Simulation summary

At the r2SCAN level, FeHgAsO (P4/nmm) shows a magnetic moment per atom of 0.00 μB per atom. At the r2SCAN level, Zr₅Fe₂ (C2/c) shows a magnetic moment per atom of 0.00 μB per atom. At the r2SCAN level, TaCrPt6 (P4/mmm) shows a magnetic moment per atom of 0.46 μB per atom. According to r2SCAN+rVV10, C₄₀H₂₄CuN₆O₆ (P1̄) has a magnetic moment per atom of 0.01 μB per atom. According to r2SCAN+U, Ce4Pu3O12 (P-1) has a magnetic moment per atom of 0.00 μB per atom. At the r2SCAN level, Na₃Ca(BO₃)₂ (P3̄m1) shows a magnetic moment per atom of 0.08 μB per atom. At the r2SCAN level, Ti₂CuZn (P4/mmm) shows a magnetic moment per atom of 0.47 μB per atom. According to r2SCAN, GdRh₃ (P6₃/mmc) has a magnetic moment per atom of 1.74 μB per atom. At the r2SCAN level, Fe₅Ir₆Ga (Cmmm) shows a magnetic moment per atom of 0.00 μB per atom. At the r2SCAN level, EuCdB₅O₁₀ (P2₁/c) shows a magnetic moment per atom of 0.35 μB per atom. At the r2SCAN level, Mn₆C₂N (P3̄1m) shows a magnetic moment per atom of 1.72 μB per atom. According to r2SCAN+U, Rb₂NaCeF₆ (I4/m) has a magnetic moment per atom of 0.10 μB per atom. At the r2SCAN level, UFe₈Al₄ (I4/mmm) shows a magnetic moment per atom of 1.22 μB per atom. At the r2SCAN level, Bi₃MnS₆ (P2₁/m) shows a magnetic moment per atom of 0.00 μB per atom. At the r2SCAN level, BaOsTeO6 (P312) shows a magnetic moment per atom of 0.00 μB per atom. At the r2SCAN level, Y₃Zn₂Al₃ (Cmcm) shows a magnetic moment per atom of 0.10 μB per atom.